First-principles data

Al<sub>2</sub>SbAs in #115, C interstitial defect (C<sub>i</sub>), ordered phase of the alloy; r2SCAN+rVV10; shortest C–As separation, defect charge +1: 1.83 Å; shortest C–As separation, defect charge 0: 1.84 Å; shortest C–Al separation, defect charge -1: 1.91 Å